Computed values

Task: estimate the PBEsol result for TiTaRu2 [P4/mmm].
Answer: lattice constant a 3.064 Å, unit cell dimension c 6.300 Å, theoretical density 12.10 g/cm^3, average nearest-neighbour interatomic distance 2.660 Å and shortest nearest-neighbor distance 2.641 Å

Task: estimate the PBE result for a sulfur-on-arsenic substitution in NaMgAs [#129] (1 in 8).
Answer: lattice constant a 4.426 Å, unit cell dimension c 7.207 Å, average bond length at the dopant site (9 nearest neighbors) 3.071 Å and volume change per atom 0.530 %